Simulation summary

1. tetragonal (P42/nmc) ZrO2 with Ge on 6.25% of the cation sites, clamped to the polar phase's (111) plane at +3% biaxial strain, in its own lowest orientation, one quasi-random Zr30Ge2O64 cell: DFT-PBEsol (remark: not checked against measurements; the tetragonal cell is distorted, and is tetragonal only on average) shortest edge length of the pseudo-cubic unit cell 5.093 Å, length of the middle pseudocubic axis 5.136 Å, long-axis lattice parameter of the pseudocubic cell 5.251 Å
2. the aqueous cleavage of the Al-O bond of Al(OH)2(H2O)-OAl(OH)2(H2O) (a cluster model of Al2O3) by OH⁻, 3 further explicit waters, etchant at 1 mol/L, hydrolysis: DLPNO-CCSD(T)/CBS//B3LYP-D4 plus ωB97M-V/SMD solvation (remark: this method missed its lab check; the metal has fewer neighbors than in many solids, so may react far more easily than its film; the metal may hold too few waters; ωB97M-V's barriers on metals are below measured ones; forms with a further bridge, which can be much lower, were left out) Gibbs free energy barrier at 25 °C (largest rise from the reactants or any preceding minimum) 32.1 kJ/mol, common logarithm of the transition-state theory (TST) rate per bond per second in 1 molar etchant at 25 °C 7.2
3. tetragonal HfO2:Si (P42/nmc, Si at 12.5% of cations), fully relaxed, single Hf28Si4O64 SQS: DFT-PBEsol (remark: not checked against measurements; the tetragonal cell is distorted, and is tetragonal only on average; the cell is held, and may deform if free) tr(ε_∞)/3 4.91
4. the Σ51 (551)[1-10] symmetric tilt grain boundary in CsCl-type RuAl: DFT-r2SCAN smallest distance between two Al atoms 2.70 Å, d_min(Al-Ru) 2.37 Å, smallest distance between two Ru atoms 2.29 Å
5. clean (110) surface of tungsten, trichloro(cyclopentadienyl)hafnium adsorbed on a full inhibitor layer of bis(dimethylamino)dimethylsilane (bound by SiMe2(NMe2)2 → SiC4H12N* + C2H6N*; 1.3 per nm²), less one molecule per cell,, lateral cell area 1.48 nm², under 10 Pa of gas: transition-state theory on rev-vdW-DF2//r²SCAN+rVV10 (remark: not checked against measurements; the inhibitors move aside, over an unknown barrier; with estimated vibrations) lg θ_eq for molecular adsorption at 250 °C, with no reactions considered 0.0
6. dried a-SiO2 substrate with strained Si exposed at the surface and free OH at 1.4 groups/nm², reaction PCl3 → PCl2* + Cl* (opening one of the surface's Si-O bonds), A = 1.45 nm² per cell: r²SCAN+rVV10 (remark: one patch of a glass that a learned potential made; the slab has a lower form) net Bader charge of the reacting O atom at the TS -1.52 e, net Bader charge of the reacting Si atom at the TS 3.22 e, net Bader charge of the reacting P atom at the TS 1.62 e, net Bader charge of the reacting Cl atom at the TS -0.55 e
7. amorphous Al2O3 with 7.2 OH/nm², reaction [C4H9O3P]H* + Mo(NtBu)2(NMe2)2 → [C4H9O3P]Mo(NtBu)2(NMe2)* + HNMe2 (Mo(NtBu)2(NMe2)2 = bis(tert-butylimido)bis(dimethylamido)molybdenum) at a full inhibitor layer of butylphosphonic acid (bound by BuPO3H2 + OH* → PC4H10O3* + H2O; 5.4 per nm²), less one molecule per cell,, A = 1.11 nm² per cell: rev-vdW-DF2//r²SCAN+rVV10 (remark: not checked against measurements; a chelated product may be lower; one patch of a glass that a learned potential made; the reference layer relaxed to a lower form; the slab has a lower form) ΔE_r for forming the adsorbed products from the non-interacting reactants -1.36 eV, E(separated products) − E(separated reactants) -1.14 eV
8. the reaction CH3NH2* → CH3* + NH2* on Al/Sc-terminated Al3Sc(111): harmonic transition-state theory on optB88-vdW//rev-vdW-DF2 (remark: the same calculation in rev-vdW-DF2 missed its lab check on barriers) 200 °C forward rate constant, log10(k/s⁻¹) -4.5, 300 °C forward rate constant, log10(k/s⁻¹) -1.4, 400 °C forward rate constant, log10(k/s⁻¹) 0.9, log10 k_b (s⁻¹ per site, unit coverages) at 300 °C -7.7, common logarithm of the reaction probability per molecule striking the surface from the gas at 300 °C -7.8
9. otherwise clean (11-20)-oriented GaN surface, reaction H2(g) + CH3* → H* + CH4(g) (exchange with a surface group; the molecule's H atom bonds to the surface group's C atom, and the rest of the molecule stays on the surface) at a surface Ga atom, with an H-terminated N neighbour, 1.14 nm² supercell: rev-vdW-DF2//r²SCAN+rVV10 (remark: not checked against measurements) relative energy of the transition state (zero = separated reactants) 1.10 eV, E_a,rev (from adsorbed products) 1.11 eV
10. (B, La)-codoped w-AlN with B on 4.17% and La on 4.17% of cation sites, fully relaxed, single Al44B2La2N48 SQS: r²SCAN+rVV10 mean in-plane Born effective charge of Al (plane normal to c) 2.56 e, mean BEC of Al along c 2.72 e, mean in-plane Born effective charge of B (plane normal to c) 2.48 e, mean BEC of B along c 2.25 e, mean in-plane Born effective charge of La (plane normal to c) 3.76 e, mean BEC of La along c 3.84 e
11. wurtzite AlN with Mg on 4.17% of the cation sites and Ti on 4.17% of the cation sites, stress-free, one quasi-random Al44Mg2Ti2N48 cell: DFT (LDA) stiffened longitudinal acoustic velocity along c 10.51 km s⁻¹
12. the reaction HCN* → CH* + N* on Ni/Si-terminated NiSi(010) (axes b < a < c): rev-vdW-DF2 (remark: not checked against measurements) reaction energy with each species adsorbed separately -0.76 eV